crystal; symmetry; case; method; result; expt.
Ti3Co2Au3; P-62m, No. 189; -; r²SCAN; bulk modulus K 157 GPa; -
apatite-type Sr5(AsO4)3Cl; -; -; r²SCAN; "Cl 3p orbital occupancy per atom 5.8; band center ε_3p − E_VBM of occupied Cl states -1.59 eV"; -
Na3ZnH5; I4/mcm, No. 140; -; r²SCAN; "energy above the ground-state hull 8 meV/atom; cohesive energy (E_coh) 2.06 eV atom⁻¹; ρ 2.10 g cm⁻³"; -
Ca2ScSbO6; C2/m, No. 12; -; r²SCAN; "rate of change of the band gap with pressure 42.1 meV/GPa; calculated band gap volume deformation potential -6.89 eV; calculated rate of change of the minimum vertical gap with the natural logarithm of volume -6.89 eV; hydrostatic bulk modulus 164 GPa"; -
Zr5Zn2Sb; I4/mcm, No. 140; -; r²SCAN; "mean Bader basin volume V_Bader of Zr 18.6 Å3; mean Bader basin volume V_Bader of Zn 21.8 Å3; mean Bader basin volume V_Bader of Sb 31.5 Å3"; -
La2MgPd4Al3; P-4m2, No. 115; -; r²SCAN; "electric field gradient Vzz at La -5.01 ×10²¹ V/m²; La quadrupolar asymmetry parameter ηQ 0.46; size of the La NMR quadrupolar coupling CQ 25.0 MHz; highest La NQR frequency 5.23 MHz; electric field gradient Vzz at Mg 1.03 ×10²¹ V/m²; Mg quadrupolar asymmetry parameter ηQ 0.00"; -
Ca2MgCu4Ge3; P-4m2, No. 115; -; r²SCAN; "reflection dip wavelength λ_dip 390 nm; R_min at the reflectivity dip 41 %"; -
Cu2MnPaO6; P1; -; HSE06; "largest absolute integrated magnetization in any Mn atomic sphere 3.31 Bohr magnetons; largest absolute integrated magnetization in any Cu atomic sphere 0.73 Bohr magnetons; largest absolute integrated magnetization in any O atomic sphere 0.10 Bohr magnetons"; -
ErHCl; R-3m, No. 166; -; r2SCAN+rVV10; "reflection dip wavelength λ_dip 450 nm; R_min at the reflectivity dip 27 %"; -
ordered ZnGa0.5Al1.5; P63/mmc, No. 194; -; r²SCAN; "electric field gradient Vzz at Zn -2.23 ×10²¹ V/m²; Zn quadrupolar asymmetry parameter ηQ 0.00; size of the Zn NMR quadrupolar coupling CQ 6.57 MHz; highest Zn NQR frequency 1.97 MHz; electric field gradient Vzz at Ga -2.81 ×10²¹ V/m²; Ga quadrupolar asymmetry parameter ηQ 0.00"; -
SrPrIO6; P-31c; -; r²SCAN; "electron mass m* in the basal (ab) plane 0.69 m0; electron m* (∥ c) 0.79 m0"; -
Li2AgBrCl2; Cmc21; -; r²SCAN; calculated energy band gap 3.50 eV; -
CaScTiPt2; I-4m2, No. 119; -; r²SCAN; "real part of the relative permittivity at 633 nm 1.7; absorptive part ε2 of the complex permittivity for 633 nm light 16"; -
Hf2TiO6; P42/mnm, No. 136; -; r2SCAN shifted to the HSE06 gap; "n(E ⊥ c) at 589 nm 2.16; refractive index along the c axis at 589 nm 2.28"; -
Ba4AlSbO8; Cmmm, No. 65; -; r²SCAN; bulk modulus K 104 GPa; -
ScHf3C4; P2/c, No. 13; -; r²SCAN; "electric field gradient Vzz at Sc 0.18 ×10²¹ V/m²; Sc quadrupolar asymmetry parameter ηQ 0.13; size of the Sc NMR quadrupolar coupling CQ 0.945 MHz; highest Sc NQR frequency 0.202 MHz"; -
LaPdPtGa; P-3m1, No. 164; -; r²SCAN; "interband ε2 at 3 eV 10; interband ε2 at 5 eV 7.6"; -
CaSc5In6; Immm, No. 71; -; r²SCAN; "Sc–In nearest-neighbor distance 3.05 Å; Ca–In nearest-neighbor distance 3.17 Å"; -
Ba2In; Pnma, No. 62; -; r²SCAN; average volume per atom 44.7 Å^3/atom; -
Hf4C2SbS; P-6m2, No. 187; -; r²SCAN; "electric field gradient Vzz at C 0.27 ×10²¹ V/m²; C quadrupolar asymmetry parameter ηQ 0.00; electric field gradient Vzz at Sb -14.7 ×10²¹ V/m²; Sb quadrupolar asymmetry parameter ηQ 0.00; size of the Sb NMR quadrupolar coupling CQ 193 MHz; highest Sb NQR frequency 58.0 MHz"; -
RbAg2AsS4; I-42m, No. 121; -; r2SCAN+rVV10; "size of the S NMR quadrupolar coupling CQ 34.4 MHz; highest S NQR frequency 18.0 MHz"; -
Sm3Co2Ge3; Cmcm, No. 63; -; r²SCAN; "Ge 4p orbital occupancy per atom 3.1; mean energy of the filled germanium 4p states measured from the Fermi level -2.54 eV"; -
Cu10ZnFe4Sn5S20; I-42m, No. 121; recoil-free γ-ray resonance absorption by tin-119; r²SCAN; mean isomer shift δ with respect to CaSnO3 or SnO2 1.76 mm/s; -
InAsO4·H2O; P-1, No. 2; -; r²SCAN; "As 4s orbital occupancy per atom 0.5; band center ε_4s − E_VBM of occupied As states -8.25 eV; As 4p orbital occupancy per atom 1.2; band center ε_4p − E_VBM of occupied As states -4.42 eV; O 2p orbital occupancy per atom 4.9; band center ε_2p − E_VBM of occupied O states -2.49 eV"; -
Ti4Ta2Ge3C3; C2/c; -; r²SCAN; "mean energy of the filled germanium 4p states measured from the Fermi level -3.53 eV; C 2p orbital occupancy per atom 3.3; mean energy of the filled carbon 2p states measured from the Fermi level -4.30 eV"; -
Ra2ZnBi2; Ibam, No. 72; -; r2SCAN+rVV10; "mean net atomic charge of Ra from Bader analysis 1.30 e; mean net atomic charge of Zn from Bader analysis 0.10 e; mean net atomic charge of Bi from Bader analysis -1.35 e"; -
NaAlSiO4; Pca21; -; r²SCAN; "energy above the ground-state hull 0.0 meV/atom; cohesive energy (E_coh) 5.93 eV atom⁻¹; ρ 2.55 g cm⁻³"; NaAlSiO4 (carnegieite): density = 2.51 g/cm³ (specific gravity)
C10H8BiCl3N2; P-1; -; r2SCAN+rVV10; "H–C nearest-neighbor distance 1.08 Å; N–C nearest-neighbor distance 1.34 Å; NN C–C separation 1.38 Å; N–Bi nearest-neighbor distance 2.49 Å; H–Cl nearest-neighbor distance 2.51 Å; Bi–Cl nearest-neighbor distance 2.54 Å"; -
Tl3BiPu2S6; C2/m, No. 12; -; r2SCAN+rVV10; calculated energy band gap 0.77 eV; -
RhPdZnGa; P4mm; -; r²SCAN; bulk modulus K 183 GPa; -
ErNiGe2; Cmcm, No. 63; -; r²SCAN; "interband ε2 at 3 eV 13; interband ε2 at 5 eV 11"; -
NaGaCl4 (sodium tetrachlorogallate); P212121, No. 19; -; r2SCAN+rVV10; "conduction-band density-of-states effective mass 0.56 m0; conduction band effective density of states Nc at 300 K 1.1e+19 cm⁻³; energy separation to the next conduction band 0.52 eV; effective hole mass 9.5 m0; hole DOS mass mdh 9.3 m0; Nv at 300 K 7.2e+20 cm⁻³"; -